Calculated properties

LAK on r²SCAN geometries predicts that an O atom (bonded to 2 In, 1 Ga and 1 Zn; 3.80 Å from the defect) at an O vacancy with one H 2.7 Å away (charge -1; as H on metal; the missing O was bonded to 1 In and 3 Zn; the metals nearest to the vacant site are In at 1.4 Å, Zn at 2.2 Å, Zn at 2.4 Å, Zn at 3.0 Å and In at 3.2 Å) in amorphous InGaZnO4 (remark: such values missed their lab check; a learned potential made the glass; metals trap two of the electrons, and in HSE06 such forms are almost never as stable as charge +1; includes a lasting rearrangement of the glass) has a NQCC C_Q for ¹⁷O of 2.22 MHz.
RPBE on r²SCAN geometries predicts that one impact of a neutral 25 eV Kr atom on p(2×2)-reconstructed Si(100) (initially bare, buckled dimers) after an uptake of 13.5 F atoms nm⁻² (normal incidence, b(F) = 0.72 Å and b(Si) = 1.81 Å, with F 1.0 Å above and Si 0.2 Å below the top, Ts = 0 K, taken at maximum projectile force) (remark: not checked against measurements; one trajectory, not a mean) has an E_pot relative to the resting slab plus the isolated projectile of 7.00 eV.
r2SCAN meta-GGA gives Sn(As) in zinc-blende AsIn (q = +1, 2 unpaired spins) (remark: rough, as its electronic state depends on the k-points; the host's gap nearly or wholly closes in this functional; sensitive to a small gap between the defect's levels) an on-site spring constant k_min of tin in the most compliant direction of 6.2 eV/Å², an on-site IFC of Sn (intermediate axis) of 6.2 eV/Å² and an on-site force constant of Sn along the stiffest direction of 9.3 eV/Å².
rev-vdW-DF2//r²SCAN+rVV10 gives the reaction Cu* + TMEDA(g) → Cu(TMEDA)* (TMEDA = tetramethylethylenediamine) at a top Cu atom (originally bonded to 3 Cl) on CuCl(110) (1.60 nm² cell) (remark: not checked against measurements; the whole slab distorted, so it may not be the real surface) a reaction energy ΔE for taking up the ligand of -1.37 eV.